Simulation summary

Calculations on the (010) surface of Nb2CN (Pmmn) (8.8 Å film) with PBE yield a work function of 3.31 eV.